DFT results

Within RPBE, Li2Ag3Au3 (space group P-6m2) (1 + 1 superlattice) (remark: doubtful: it includes the strain energy of another functional's geometry) is found to have a ΔHf of -0.22 eV per atom.
NaAgCl2 (space group P4/mmm) (1 + 1 superlattice) was studied in DFT-PBEsol, where its V/N equals 20.8 A^3/atom.
Within HSE06@PBE, a sheet of GaS (two layers, parallel, S over Ga) is found to have a CBM depth below vacuum of 3.66 eV.
Within DFT-PBE, the Y-Pt-Zn compound YPtZn (space group I4mm) is found to have a N(E) within ~0.4 eV of EF of 0.401 states/eV per atom.
SnTiHf₂C₂O₂ (space group Pm) (superlattice with a 2 + 2 repeat) was studied in DFT-PBEsol, where its V/N equals 13.0 A^3/atom.
Within SCAN, Sn₂PbCaF₄I₄ (space group P4mm) (superlattice with a 2 + 2 repeat) is found to have an average electron effective mass of 0.46 m_e.
Within HSEsol, a two-dimensional crystal of ordered In₀.₅Ga₀.₅Se₀.₅Te₀.₅ (remark: doubtful) is found to have a CBM depth below vacuum of 4.00 eV.
Zr2TaNbN4 (space group Cm) (1 + 1 superlattice) was studied in DFT-PBEsol, where its ΔHf equals -1.61 eV per atom.
A two-dimensional crystal of zirconium(IV) telluride (ZrTe₂) (bilayer, 0° twist, Te over deeper-lying Te) was studied in DFT (LDA), where its workfunction equals 5.17 eV.
In₂B₂N₂SbAs (space group R3m) (superlattice with a 1 + 1 repeat) was studied in DFT-PBEsol, where its ΔHf equals 0.00 eV per atom.
WMnSrBaO₆ (space group F-43m) (superlattice with a 1 + 1 repeat) was studied in PET-OMat-S+D3(BJ) (machine-learned potential), where its V/N equals 13.8 A^3/atom.
Within vdW-DF, ordered MoS₀.₇₅SeTe₀.₂₅ (space group P3m1) is found to have a calculated Eg of 0.00 eV.